We ran DFT-r2SCAN on SnNb4C2Te in P-6m2, No. 187 and found that its theoretical band gap Eg is 0.00 eV.

We ran DFT-HSE06 on Au2AcRbSb2 in P-3m1, No. 164 and found that its theoretical band gap Eg is 0.00 eV.

When SrGe5Br12 in C2/m, No. 12 is calculated with DFT-HSE06, the theoretical band gap Eg is 2.94 eV.

We ran DFT-HSE06 on magnesium indate in P4122, No. 91 and found that its theoretical band gap Eg is 3.05 eV.

When CsScMo2O8 in P-3m1 is calculated with GW (G0W0@r2SCAN), the theoretical band gap Eg is 6.41 eV.

We ran DFT-r2SCAN on ZnCaF4 in I41/amd, No. 141 and found that its theoretical band gap Eg is 5.60 eV.

When GeAsP in C2, No. 5 is calculated with DFT-HSE06, the theoretical band gap Eg is 2.13 eV.

When C4H16Br6N2Sn in Pnnm is calculated with DFT-HSE06, the theoretical band gap Eg is 2.83 eV.

We ran DFT-HSE06 on IrCoPrO6 in P312, No. 149 (remark: 4f levels left out) and found that its theoretical band gap Eg is 1.77 eV.

When GaBaGe in P-6m2, No. 187 is calculated with DFT-r2SCAN, the theoretical band gap Eg is 0.00 eV.

We ran DFT-HSE06 on AlNaAs2O7 in P21/c, No. 14 and found that its theoretical band gap Eg is 5.20 eV.

We ran DFT-HSE06 on IrLaGeSi2 in I4mm, No. 107 and found that its theoretical band gap Eg is 0.00 eV.